DFT results

| Compound | System | Functional | Remark | Result |
|---|---|---|---|---|
| seventh transition state in the aqueous cleavage of the Si-N bond of Si(CH3)(NH2)2-NHSiH3 (a cluster model of SiCN) by HF | 3 further explicit waters, etchant at 1 mol/L, associative path; at this point: Si-N breaks | ωB97M-V/SMD//B3LYP-D4 | - | Si-N Wiberg bond order (bond to the leaving group) 0.22; intrinsic atomic orbital charge on the central Si 1.70 e; intrinsic atomic orbital charge on the leaving N -0.96 e |
| c-BN | Cu interstitial, dopant-favourable growth limit, μ_Cu − μ_Cu(elemental) = 0 eV | r2SCAN with HSE06 band edges | a lower state may be missing; not converged with the cell's size; not checked against measurements | formation energy with Fermi level at valence band top (charge -1) 18.83 eV |